| formula | symmetry | theory | shear modulus [GPa] | Young's modulus [GPa] |
|---|---|---|---|---|
| Mg3Ta6O11 | P-3m1 | DFT-r2SCAN | 101 | 260 |
| Lu₂YMg₃ | P4/mmm | DFT-r2SCAN | 26 | 67 |
| LaRe₂Si₂ | I4/mmm | DFT-r2SCAN | 43 | 117 |
| BaPtGe3 | I4mm | DFT-r2SCAN | 46 | 116 |